{"compound": "amorphous form of InGaZnO4", "system": "O atom (of a hydroxyl; neighbours Zn at 1.94 Å (which has 4 O), Ga at 1.94 Å (5 O); H at 0.994 Å; 0.99 Å from the defect) at interstitial H (charge -1; as a hydroxyl; nearest metals Zn at 2.4 Å, Ga at 2.5 Å, Ga at 2.7 Å, Zn at 2.9 Å and Zn at 2.9 Å)", "method": "r²SCAN", "remark": "such values missed their lab check; a learned potential made the glass; it may ionize in a larger cell; metals trap two of the electrons, and in HSE06 such forms are almost never as stable as charge +1", "electric quadrupole coupling constant C_Q of the O-17 nucleus [MHz]": 5.61, "asymmetry parameter of the nuclear quadrupole interaction": 0.72}